cubic Pd₃Fe (space group Pm3̄m), using the Co₃Fe cell parameters | SevenNet-0 (machine-learned potential) | shear modulus (Hill average) 150.8 GPa | Young's modulus (Hill average) 391.8 GPa | elastic constant C11 486.1 GPa | elastic constant C12 244.7 GPa | elastic constant C44 175.0 GPa | Poisson's ratio (Hill average) 0.299
trigonal SrCdSnH₂ (space group P3m1) | DFT (r2SCAN) | shear modulus (Hill average) 26.21 GPa | Young's modulus (Hill average) 64.26 GPa | elastic constant C11 92.24 GPa | elastic constant C12 35.67 GPa | elastic constant C13 18.35 GPa | elastic constant C33 47.86 GPa
orthorhombic ordered Si₀.₇₅Ge₀.₂₅O₂ (space group Cmmm) | DFT (PBE) | shear modulus (Hill average) 178.2 GPa | Young's modulus (Hill average) 432.7 GPa | Poisson's ratio (Hill average) 0.214 | longitudinal speed of sound in a polycrystal 10.25 km/s | transverse speed of sound in a polycrystal 6.179 km/s
rhombohedral Ag₄InBi (space group R3) | PET-OMat-S (machine-learned potential) | shear modulus (Hill average) 20.81 GPa | Young's modulus (Hill average) 56.07 GPa | elastic constant C11 91.57 GPa | elastic constant C12 47.65 GPa | elastic constant C13 44.36 GPa | elastic constant C33 95.32 GPa
cubic PbSe (space group Fm3̄m), using the BaSe cell parameters | DFT (PBE) | shear modulus (Hill average) 15.32 GPa | Young's modulus (Hill average) 34.13 GPa | elastic constant C11 32.65 GPa | elastic constant C12 5.76 GPa | elastic constant C44 16.72 GPa | Poisson's ratio (Hill average) 0.114 [experiment: unstrained PbSe (clausthalite, Fm-3m): shear modulus = 25.9 GPa, Young's modulus = 66.9 GPa; unstrained PbSe (rock salt, Fm-3m): Poisson's ratio = 0.29 (ultrasonic sound velocity)]
rhombohedral CuNbO₃ (space group R3̄c) | DFT (PBE) | shear modulus (Hill average) 47.17 GPa | Young's modulus (Hill average) 131.5 GPa | elastic constant C11 313.4 GPa | elastic constant C12 181.6 GPa | elastic constant C13 154.6 GPa | elastic constant C33 258.6 GPa
tetragonal Hf₂VRh (space group P4/mmm) | MACE-MPA-0 (machine-learned potential) | shear modulus (Hill average) 62.81 GPa | Young's modulus (Hill average) 164.9 GPa | elastic constant C11 240.6 GPa | elastic constant C12 101.5 GPa | elastic constant C13 95.33 GPa | elastic constant C33 258.5 GPa
rhombohedral AlFeO₃ (space group R3c) | MACE-MPA-0 (machine-learned potential) (remark: not the ground state) | shear modulus (Hill average) 88.97 GPa | Young's modulus (Hill average) 230.5 GPa | elastic constant C11 338.5 GPa | elastic constant C12 155.8 GPa | elastic constant C13 103.7 GPa | elastic constant C33 300.4 GPa
trigonal Sn₃S₅Se (space group P3m1) | DFT (LDA) | shear modulus (Hill average) 25.09 GPa | Young's modulus (Hill average) 62.62 GPa | elastic constant C11 135.9 GPa | elastic constant C12 36.78 GPa | elastic constant C13 20.74 GPa
orthorhombic Pt₁₀AuAlP₂ (space group Pmmm) | MACE-MPA-0 (machine-learned potential) | shear modulus (Hill average) 56.99 GPa | Young's modulus (Hill average) 157.2 GPa
rhombohedral ordered Hg₃Sb₁.₅As₀.₅ (space group R3̄m) | SevenNet-l3i5 (machine-learned potential) | shear modulus (Hill average) 3.55 GPa | Young's modulus (Hill average) 10.32 GPa | elastic constant C11 37.60 GPa | elastic constant C12 31.63 GPa | elastic constant C13 33.43 GPa | elastic constant C33 51.10 GPa
trigonal CdZnSSe (space group P3m1) | Stillinger-Weber (force field) | shear modulus (Hill average) 35.96 GPa | Young's modulus (Hill average) 91.17 GPa | elastic constant C11 118.9 GPa | elastic constant C12 41.95 GPa | elastic constant C13 37.47 GPa | elastic constant C33 117.5 GPa
orthorhombic Ba₂CaNb₃O₉ (space group Cmmm) | MACE-MPA-0 (machine-learned potential) | shear modulus (Hill average) 59.03 GPa | Young's modulus (Hill average) 158.2 GPa | Poisson's ratio (Hill average) 0.340 | longitudinal speed of sound in a polycrystal 6.440 km/s | transverse speed of sound in a polycrystal 3.170 km/s | elastic Debye temperature 440.8 K
orthorhombic Zr₂TiN₃ (space group Immm) | PET-OMat-S (machine-learned potential) | shear modulus (Hill average) 128.7 GPa | Young's modulus (Hill average) 327.5 GPa | Poisson's ratio (Hill average) 0.273 | longitudinal speed of sound in a polycrystal 7.882 km/s | transverse speed of sound in a polycrystal 4.406 km/s | elastic Debye temperature 649.4 K
Ni4AgCuSn2 (space group R-3m) | PET-OMat-S (machine-learned potential) | shear modulus (Hill average) 23.83 GPa | Young's modulus (Hill average) 67.65 GPa | elastic constant C11 224.5 GPa | elastic constant C12 114.1 GPa | elastic constant C13 88.96 GPa | elastic constant C33 230.2 GPa
cubic MgZnSc₄O₈ (space group F4̄3m) | MACE-MPA-0 (machine-learned potential) | shear modulus (Hill average) 70.24 GPa | Young's modulus (Hill average) 182.1 GPa | elastic constant C11 217.8 GPa | elastic constant C12 114.4 GPa | elastic constant C44 86.23 GPa | Poisson's ratio (Hill average) 0.296